Simulation summary

RuNiGaSi (space group Pmmm), on the lattice of RuNiGaAl by HSE → total magnetic moment per atom 0.17 μ_B/atom